GGA-PBEsol gives Nd-doped monoclinic HfO2 (P21/c) with Nd on 12.5% of cation sites and charge-compensating vacancies on 3.12% of O sites (stress-free, one quasi-random Hf28Nd4O62 cell) (remark: not checked against measurements) a pseudocubic short-axis length of 5.165 Å, an intermediate-length cell edge in the pseudocubic setting of 5.219 Å and a max(apc, bpc, cpc) of 5.317 Å.
r²SCAN predicts that ZrO2:La,Nb (6.25 and 6.25 cat%, respectively) in the monoclinic P21/c phase (clamped to the polar phase's (001) plane at 0% biaxial strain, in its own lowest orientation, one quasi-random Zr28La2Nb2O64 cell) (remark: not checked against measurements) has a pseudocubic short-axis length of 5.108 Å, an intermediate-length cell edge in the pseudocubic setting of 5.312 Å and a max(apc, bpc, cpc) of 5.332 Å.
r2SCAN+rVV10 gives t-HfO2 (P42/nmc) (clamped to the polar phase's (111) plane at +1% biaxial strain, in its own lowest orientation) (remark: not checked against measurements) a pseudocubic short-axis length of 5.058 Å, an intermediate-length cell edge in the pseudocubic setting of 5.059 Å and a max(apc, bpc, cpc) of 5.196 Å.
r2SCAN+rVV10 predicts that monoclinic (P21/c) HfO2 with Si on 3.12% of the cation sites and uncompensated vacancies on 1.56% of the O sites (stress-free, one quasi-random Hf31SiO63 cell) (remark: not checked against measurements) has a pseudocubic short-axis length of 5.110 Å, an intermediate-length cell edge in the pseudocubic setting of 5.157 Å and a max(apc, bpc, cpc) of 5.289 Å.
r2SCAN+rVV10 gives the tetragonal (P42/nmc) phase of Hf0.5Zr0.5O2 doped with Ba on 6.25% of cation sites, with 3.12% of the O sites vacant for charge compensation (stress-free, one quasi-random Hf15Zr15Ba2O62 cell) (remark: not checked against measurements; the tetragonal cell is distorted, and is tetragonal only on average) a pseudocubic short-axis length of 5.116 Å, an intermediate-length cell edge in the pseudocubic setting of 5.137 Å and a max(apc, bpc, cpc) of 5.197 Å.
DFT-LDA gives (Al, Mo)-codoped t-ZrO2 (P42/nmc) with dopants on 12.5% and 6.25% of cation sites, respectively (stress-free, one quasi-random Zr26Al4Mo2O64 cell) (remark: not checked against measurements; the tetragonal cell is distorted, and is tetragonal only on average) a pseudocubic short-axis length of 4.992 Å, an intermediate-length cell edge in the pseudocubic setting of 5.005 Å and a max(apc, bpc, cpc) of 5.147 Å.
DFT-LDA predicts that O-deficient Ge-doped monoclinic Hf0.5Zr0.5O2 (P21/c), 6.25% of cations replaced by Ge and 1.56% of O sites vacant without charge compensation (stress-free, one quasi-random Hf15Zr15Ge2O63 cell) (remark: not checked against measurements) has a pseudocubic short-axis length of 5.056 Å, an intermediate-length cell edge in the pseudocubic setting of 5.145 Å and a max(apc, bpc, cpc) of 5.239 Å.
r2SCAN+rVV10 predicts that tetragonal (P42/nmc) HfO2 with Ba on 3.12% of the cation sites and compensating vacancies on 1.56% of the O sites (clamped to the polar phase's (111) plane at +1% biaxial strain, in its own lowest orientation, one quasi-random Hf31BaO63 cell) (remark: not checked against measurements; the tetragonal cell is distorted, and is tetragonal only on average) has a pseudocubic short-axis length of 5.109 Å, an intermediate-length cell edge in the pseudocubic setting of 5.113 Å and a max(apc, bpc, cpc) of 5.136 Å.
r²SCAN predicts that layer-doped t-ZrO2 (P42/nmc, Al cation fraction 6.25%, adjacent cation planes parallel to the polar phase's ac plane filled in succession, charge compensated by vacancies on 1.56% of the O sublattice) (stress-free, Zr30Al2O63 cell) (remark: not checked against measurements) has a pseudocubic short-axis length of 5.081 Å, an intermediate-length cell edge in the pseudocubic setting of 5.085 Å and a max(apc, bpc, cpc) of 5.159 Å.
GGA-PBEsol predicts that layer-doped t-ZrO2 (P42/nmc, Y cation fraction 12.5%, adjacent cation planes parallel to the polar phase's ac plane filled in succession, charge compensated by vacancies on 3.12% of the O sublattice) (stress-free, Zr28Y4O62 cell) has a pseudocubic short-axis length of 5.118 Å, an intermediate-length cell edge in the pseudocubic setting of 5.120 Å and a max(apc, bpc, cpc) of 5.142 Å.
r²SCAN predicts that monoclinic (P21/c) HfO2 with N on 1.56% of the anion sites and F on 1.56% of the anion sites (stress-free, Hf32O62NF cell) (remark: not checked against measurements) has a pseudocubic short-axis length of 5.122 Å, an intermediate-length cell edge in the pseudocubic setting of 5.180 Å and a max(apc, bpc, cpc) of 5.301 Å.
r²SCAN predicts that Bi-doped antipolar orthorhombic Pbca HfO2 with 12.5% Bi on the cation sites and 3.12% charge-compensating O vacancies on the O sites (stress-free, one quasi-random Hf28Bi4O62 cell) (remark: not checked against measurements) has a pseudocubic short-axis length of 5.087 Å, an intermediate-length cell edge in the pseudocubic setting of 5.133 Å and a max(apc, bpc, cpc) of 5.266 Å.
GGA-PBEsol predicts that tetragonal (P42/nmc) ZrO2 with Si on 12.5% of the cation sites, with the dopants filling adjacent cation planes in turn, normal to the polar phase's c axis (stress-free, Zr28Si4O64 cell) (remark: not checked against measurements) has a pseudocubic short-axis length of 5.003 Å, an intermediate-length cell edge in the pseudocubic setting of 5.032 Å and a max(apc, bpc, cpc) of 5.204 Å.
r²SCAN gives tetragonal (P42/nmc) Hf0.5Zr0.5O2 with Lu on 12.5% of the cation sites and compensating vacancies on 3.12% of the O sites (stress-free, one quasi-random Hf14Zr14Lu4O62 cell) (remark: not checked against measurements) a pseudocubic short-axis length of 5.109 Å, an intermediate-length cell edge in the pseudocubic setting of 5.124 Å and a max(apc, bpc, cpc) of 5.139 Å.
GGA-PBEsol predicts that monoclinic (P21/c) ZrO2 with Ba on 6.25% of the cation sites and compensating vacancies on 3.12% of the O sites (clamped to the polar phase's (001) plane at -2% biaxial strain, in its own lowest orientation, one quasi-random Zr30Ba2O62 cell) (remark: not checked against measurements) has a pseudocubic short-axis length of 4.948 Å, an intermediate-length cell edge in the pseudocubic setting of 5.193 Å and a max(apc, bpc, cpc) of 5.381 Å.
r²SCAN gives monoclinic (P21/c) HfO2 with Eu on 6.25% of the cation sites and compensating vacancies on 1.56% of the O sites (stress-free, one quasi-random Hf30Eu2O63 cell) (remark: not checked against measurements) a pseudocubic short-axis length of 5.157 Å, an intermediate-length cell edge in the pseudocubic setting of 5.195 Å and a max(apc, bpc, cpc) of 5.329 Å.
DFT-LDA gives Nd-doped monoclinic HfO2 (P21/c) with Nd on 6.25% of cation sites and charge-compensating vacancies on 1.56% of O sites (stress-free, one quasi-random Hf30Nd2O63 cell) (remark: not checked against measurements) a pseudocubic short-axis length of 5.072 Å, an intermediate-length cell edge in the pseudocubic setting of 5.175 Å and a max(apc, bpc, cpc) of 5.228 Å.
r²SCAN predicts that monoclinic HfO2, space group P21/c, with Ce substituted on 12.5% of the cation sublattice (clamped to the polar phase's (111) plane at +2% biaxial strain, in its own lowest orientation, one quasi-random Hf28Ce4O64 cell) (remark: not checked against measurements) has a pseudocubic short-axis length of 5.016 Å, an intermediate-length cell edge in the pseudocubic setting of 5.164 Å and a max(apc, bpc, cpc) of 5.354 Å.
r²SCAN gives tetragonal (P42/nmc) ZrO2 with Sr on 3.12% of the cation sites and compensating vacancies on 1.56% of the O sites (clamped to the polar phase's (111) plane at -3% biaxial strain, in its own lowest orientation, one quasi-random Zr31SrO63 cell) (remark: not checked against measurements; the tetragonal cell is distorted, and is tetragonal only on average) a pseudocubic short-axis length of 5.144 Å, an intermediate-length cell edge in the pseudocubic setting of 5.147 Å and a max(apc, bpc, cpc) of 5.302 Å.
GGA-PBEsol predicts that tetragonal (P42/nmc) ZrO2 with Sc on 12.5% of the cation sites and Ta on 12.5% of the cation sites (stress-free, one quasi-random Zr24Sc4Ta4O64 cell) (remark: not checked against measurements) has a pseudocubic short-axis length of 5.052 Å, an intermediate-length cell edge in the pseudocubic setting of 5.060 Å and a max(apc, bpc, cpc) of 5.175 Å.
DFT-LDA predicts that Al-doped monoclinic ZrO2 (P21/c) with Al on 12.5% of cation sites and charge-compensating vacancies on 3.12% of O sites (stress-free, one quasi-random Zr28Al4O62 cell) (remark: not checked against measurements) has a pseudocubic short-axis length of 5.022 Å, an intermediate-length cell edge in the pseudocubic setting of 5.140 Å and a max(apc, bpc, cpc) of 5.203 Å.
r2SCAN+rVV10 gives the tetragonal (P42/nmc) phase of Hf0.5Zr0.5O2 doped with Gd on 6.25% of cation sites, with 1.56% of the O sites vacant for charge compensation (clamped to the polar phase's (001) plane at +3% biaxial strain, in its own lowest orientation, one quasi-random Hf15Zr15Gd2O63 cell) (remark: not checked against measurements; the tetragonal cell is distorted, and is tetragonal only on average) a pseudocubic short-axis length of 5.026 Å, an intermediate-length cell edge in the pseudocubic setting of 5.210 Å and a max(apc, bpc, cpc) of 5.427 Å.
r²SCAN predicts that Sr-doped monoclinic ZrO2 (P21/c) with Sr on 3.12% of cation sites and charge-compensating vacancies on 1.56% of O sites (stress-free, one quasi-random Zr31SrO63 cell) (remark: not checked against measurements) has a pseudocubic short-axis length of 5.164 Å, an intermediate-length cell edge in the pseudocubic setting of 5.239 Å and a max(apc, bpc, cpc) of 5.341 Å.
GGA-PBEsol predicts that ZrO2 in the monoclinic P21/c phase with cation-site fractions of 6.25% Gd and 6.25% Ga and a compensating O-site vacancy fraction of 3.12% (stress-free, one quasi-random Zr28Gd2Ga2O62 cell) (remark: not checked against measurements) has a pseudocubic short-axis length of 5.148 Å, an intermediate-length cell edge in the pseudocubic setting of 5.192 Å and a max(apc, bpc, cpc) of 5.315 Å.